Formula; Symmetry; System; Functional; Shortest sulfur-nitrogen distance [Å]; d(S–V_Ti) with the vacancy at the nearest ideal Ti site [Å]
TiAlN2; I41/amd; S trapped at a vacancy of Al, S next to 2 N, one Ti atom moved from its own site to a site of Al; r²SCAN; 1.68; 1.06